Computed values

formula & symmetry & system & method & result \\
\hline
ordered Cd$_{0.75}$Zn$_{0.25}$Se & P$\bar{4}$3m & - & DFT (PBEsol) & directionally averaged hole effective mass (harmonic mean) 0.158 m_0 \\
ordered Li$_{2}$Si$_{0.5}$Ge$_{0.5}$S$_{3}$ & Cm & (001) in-plane biaxial strain of +1.5% & r2SCAN meta-GGA & E$_{strained}$ − E$_{unstrained}$ 2.020 meV/atom; ⟨σ$_{∥}$⟩ (tension positive) 1.158 GPa \\
Al$_{5}$InSb$_{6}$ & Pm & - & mBJ & directionally averaged hole effective mass (harmonic mean) 0.246 m_0 \\
C$_{6}$H$_{8}$Cl$_{2}$N$_{2}$Ni & P2/c & at p = 1.5 GPa & r²SCAN+rVV10 & atomic volume 10 Å^3/atom \\